Ge7SiC4 [P3m1], neutral Si on the Ge site (site 3 of 7), supercell of 36 atoms by BEEF-vdW → DOS within ~0.4 eV of EF 0.179 states/eV per atom
MgFe4Rh5 [P4/mmm], (110) surface, 4.2 Å film by HSE03 → DOS within ~0.2 eV of EF 0.414 states/eV per atom, spin polarisation of the electronic states near the Fermi level -41.41 %, highest spin moment of any atom 3.646 Bohr magnetons
magnesium cadmium zinc oxide Mg6CdZnO8 [Cmmm], neutral O vacancy (next to 2 Cd, 2 Mg and 2 Zn), vs. pure elements, 32 atoms/cell by SevenNet-0 (machine-learned potential) → formation enthalpy 3.95 eV
NbMnAs [P-62m], (10-10) surface, 16.7 Å film by HSE12s (remark: not the ground state) → net magnetization 1.20 μB/atom